Calculated properties

compound	system	method	remark	conduction-band offset from the electrode Fermi level (P away from the interface) [eV]	electron barrier Φ_e at the interface with positive bound polarization charge [eV]	p-type SBH (polarization away from the interface) [eV]	hole barrier Φ_h at the interface with positive bound polarization charge [eV]
shorted FeCAP made of (001)-oriented Pca21 Hf0.5Zr0.5O2 and (111)-oriented, titanium-terminated TiN electrodes	8 cation planes thick, ordered alloy, rock-salt TiN strained to fit the film, single domain, polarization counted from cubic fluorite, with Ge in place of all the outermost cations at its top interface, polarized toward the top interface	HSE06 band edges on the r2SCAN+rVV10 line-up	this method missed its lab check; an interface reacted	1.46	2.15	4.35	3.66
shorted thin-film capacitor of wurtzite-structured Al0.67Sc0.33N(0001) with Ti-terminated TiN(111) as top and bottom electrodes	8 cation planes thick, ordered alloy with zigzag chains of the rarer cation, rock-salt TiN strained to fit the film, abrupt single-domain model, with 1/3 N removed and 1/3 O added for each outermost cation at its top interface, polarized away from the top interface	r2SCAN+rVV10	the same calculation in HSE06 missed its lab check; the electrode is strained by up to 5.6%	0.42	1.81	3.01	1.62
a shorted capacitor of polar (Pca21) ZrO2 (111) between Ru(0001) electrodes	6 cation planes thick, hcp Ru strained to fit the film, abrupt single-domain model, polarization counted from cubic fluorite, with 1/2 N added for each outermost cation at its top interface, polarized away from the top interface	r2SCAN+rVV10	the same calculation in HSE06 missed its lab check	1.91	1.88	2.47	2.50
shorted metal-ferroelectric-metal structure of Pca2_1 Hf0.5Zr0.5O2(001) with Mo(110) as top and bottom electrodes	8 cation planes, ordered alloy, bcc Mo strained to fit the film, single-domain abrupt model, P vs cubic fluorite, top-interface electrode layer of Al instead of Mo, P↑ toward the top	HSE06 band edges on the r2SCAN+rVV10 line-up	this method missed its lab check	1.86	0.94	3.88	4.80